Simulation summary

Compound & Symmetry & Case & Functional & Remark & Si-29 contact hyperfine constant [MHz] & Axial spin-dipolar term b of the ²⁹Si A-tensor (A∥ = a$_{iso}$ + 2b) [MHz] \\
\hline
Si & - & complex of a substitutional In impurity and a substitutional Al impurity, charge -1, spin 1/2, about C3v symmetry, nucleus: Si with 3 Si at 2.33 to 2.34 Å and 1 In at 2.52 Å, 4.17 Å from the atom with the most spin, mean of 3 alike & hybrid DFT (HSE06) & the isotropic part lacks core polarization & -5.78 & -3.37 \\
4H-CSi & P6$_{3}$mc, hexagonal & complex of a C-site vacancy and a B atom occupying a C lattice site, 4H polytype, charge 0, spin 1/2, on the quasi-cubic site of C and the quasi-cubic site of C, about C1 symmetry, nucleus: Si with 3 C at 1.87 to 1.92 Å, 3.21 Å from the atom with the most spin & hybrid DFT (HSE06) & the isotropic part lacks core polarization & -177 & -20.1 \\